Computed values

We ran HSE06 hybrid DFT on a neutral C-on-Cd antisite defect (C_Cd) in rhombohedral C2 Cd1 Co1 O6 [R-3, no. 148] (40-atom supercell, referenced to the pure elements) and found that its ΔE_f is 7.3 eV.
When a sheet of VSn2S6 [R-3] (1 layer) is calculated with optB86b-vdW (remark: doubtful: it includes the strain energy of another functional's geometry), the E_f is -0.6 eV atom⁻¹.
When a neutral Sb-on-Al antisite defect (Sb_Al) in orthorhombic Al1 B1 In1 Sb3 [Imm2, no. 44] (calculated in a cell of 30 atoms) is calculated with r2SCAN meta-GGA, the avg. 1NN radial relaxation around the defect (+ outward, − inward) is 0.234 Å and the max. displacement of host atoms is 0.260 Å.
When a (111) film of Pd2Ni6N (about 8 Å thick (on the ordered crystal's own axes), with Cu for the outermost Ni) is calculated with DFT-LDA, the density of states N(E) averaged over approximately E_F ± 0.2 eV is 1.155 states/eV per atom and the largest local spin magnetic moment μ_spin is 0.004 μ_B.
We ran BEEF-vdW on vanadium-site Cd (Cd_V) in A15 V3Pd [Pm-3n, no. 223] (1/24 substitution) and found that its density of states N(E) averaged over approximately E_F ± 0.4 eV is 1.264 states/eV per atom.
We ran optB88-vdW on rhombohedral O1 Ti12 Zr6 [R-3m, no. 166] and found that its density of states N(E) averaged over approximately E_F ± 0.4 eV is 1.254 states/eV per atom.
When a neutral Ti-on-Rh antisite defect (Ti_Rh) in tetragonal Ba1 P2 Rh1 Ti1 [I-4m2, no. 119] (25-atom supercell, referenced to the pure elements) is calculated with PET-OMAD-S (machine-learned potential), the ΔE_f is 0.4 eV.
When a (110) film of ErZn (about 7 Å thick, with Lu for the outermost Er) is calculated with DFT (PBEsol), the vacuum work function is 3.8 eV.
When monoclinic Ag1 Pd3 Si4 Zn2 [C2, no. 5] is calculated with DFT (PBEsol), the density of states N(E) averaged over approximately E_F ± 0.4 eV is 0.284 states/eV per atom, the Hill shear modulus is 40.78 GPa, the Young's modulus (Voigt–Reuss–Hill average) is 110.2 GPa, the largest normal-mode wavenumber at the simulation cell's Brillouin-zone center is 412.7 1/cm, the formation energy referenced to the C2/m phases of Pd2ZnSi2 and Ag2ZnSi2 is -8.588 meV per atom and the Voigt-Reuss-Hill Poisson ratio ν_VRH is 0.351.
When tetragonal Ga3 Ta5 [I4/mcm, no. 140] is calculated with HSE06 hybrid DFT, the calculated E_gap is 0.0 eV.
When hexagonal ordered Hf0.5Zr0.5N [P63/mmc, no. 194] is calculated with HSE06 hybrid DFT, the calculated E_gap is 0.0 eV.
We ran r2SCAN meta-GGA on monoclinic Sb3 Se2 [C2/m, no. 12] and found that its density of states N(E) averaged over approximately E_F ± 0.4 eV is 0.360 states/eV per atom.
When In-site Cd (Cd_In) in orthorhombic In1 N6 Sc3 Y2 [Pmmm, no. 47] (1/4 substitution) is calculated with r2SCAN meta-GGA, the a-axis length is 3.304 Å, the cell length b is 4.657 Å, the length of lattice vector c is 9.954 Å, the mean dopant-site bond length (CN = 6) is 2.487 Å and the relative change in volume per atom is 0.259 %.
When an orthorhombic O3 Rb1 V1(010) slab [Pbcm, no. 57] (22.6 Å slab) is calculated with mBEEF, the ionization potential is 6.6 eV.
When tetragonal As4 Be1 Cd1 Sn2 [I-4, no. 82] is calculated with MS-B86bl, the calculated largest energy gap near the Fermi level is 0.272 eV and the calculated electronic gap between occupied and empty levels is 0.272 eV.
When a cubic In2 Pd1(111) slab [Fm-3m, no. 225] (14.7 Å slab) is calculated with r2SCAN meta-GGA, the average nearest-neighbour interatomic distance is 2.757 Å, the height difference between the highest and lowest nuclei in the film is 12.86 Å and the shortest interatomic distance d_min is 2.744 Å.
We ran r2SCAN meta-GGA on triclinic As1 Na2 O10 P1 Te2 [P1, no. 1] and found that its calculated E_gap is 4.0 eV.
We ran r2SCAN meta-GGA on Ca-site La (La_Ca) (4-fold site) in orthorhombic Ca4 N2 Pd1 [Cmcm, no. 63] (1/16 substitution) and found that its substitution energy E_sub is -0.9 eV.
We ran BLYP on tetragonal Rh2 Ta1 Zn1 [I4/mmm, no. 139] and found that its density of states N(E) averaged over approximately E_F ± 0.2 eV is 0.327 states/eV per atom and its Fermi-surface average of v_F is 6.076 10⁵ m/s.
When CaPbS2 [P4/mmm] is calculated with MACE-MPA-0 (machine-learned potential), the incompressibility is 55 GPa.
When Ti-site Ir (Ir_Ti) in half-Heusler TiPtGe (1/8 substitution) is calculated with DFT (PBEsol), the net spin magnetic moment per cell is 0.987 μ_B and the largest local spin magnetic moment μ_spin is 0.310 μ_B.
When tetragonal Co1 Ru4 Ta2 Ti3 [P4mm, no. 99] is calculated with DFT (PBEsol), the E_f is -0.5 eV atom⁻¹.
When a neutral Ti vacancy (V_Ti) in tetragonal Pt6 Ti1 Y1 [P4/mmm, no. 123] (32-atom supercell, referenced to the pure elements) is calculated with DFT (PBEsol), the ΔE_f is 4.7 eV.
When a neutral Ge vacancy in Y3AgAl3Ge2 [P31m] (27-atom cell) is calculated with r2SCAN meta-GGA, the avg. 1NN radial relaxation around the defect (+ outward, − inward) is -0.027 Å and the max. displacement of host atoms is 0.077 Å.
When Ru4Rh3 [P63/m] is calculated with MS-B86bl (remark: doubtful: it includes the strain energy of another functional's geometry), the E_f is 0.0 eV atom⁻¹.
When a trigonal Ba1 Fe1 O6 Te1(11-20) slab [P312, no. 149] (10.2 Å slab) is calculated with HSE06 hybrid DFT, the largest local spin magnetic moment μ_spin is 3.415 μ_B.
We ran HSE06 hybrid DFT on a neutral O vacancy (V_O) (next to 1 Sc) in rhombohedral La3 O6 Sc1 [R-3, no. 148] (calculated in a cell of 40 atoms) and found that its calculated largest energy gap near the Fermi level is 3.803 eV and its calculated electronic gap between occupied and empty levels is 1.577 eV.
When a tetragonal Al1 Ca2 Sr1(110) slab [P4/mmm, no. 123] (10.7 Å slab) is calculated with DFT-LDA, the vacuum work function is 2.0 eV.
We ran r2SCAN meta-GGA on Sb-site Ge (Ge_Sb) (site 1 of 2) in triclinic ordered InAs0.5Sb0.5 [P1, no. 1] (1/8 substitution) and found that its a-axis length is 4.453 Å, its cell length b is 7.702 Å, its length of lattice vector c is 7.731 Å, its mean dopant-site bond length (CN = 4) is 2.621 Å and its relative change in volume per atom is -1.563 %.
When orthorhombic Co1 Mn1 Ni5 Pd1 [Amm2, no. 38] is calculated with PET-OMat-S (machine-learned potential), the volume is 12 Å^3/atom.
We ran HSE06 hybrid DFT on a tetragonal Fe1 Pt2 W1(100) slab [I4/mmm, no. 139] (5.7 Å slab) and found that its density of states N(E) averaged over approximately E_F ± 0.2 eV is 0.401 states/eV per atom, its spin polarization near E_F is -20.86 % and its largest local spin magnetic moment μ_spin is 3.521 μ_B.
When Si-site Nb (Nb_Si) (site 2 of 2) in pseudowollastonite-type SrSiO3 (1/6 substitution) is calculated with DFT (PBEsol) (remark: doubtful: two programs disagree under PBEsol), the largest local spin magnetic moment μ_spin is 0.386 μ_B.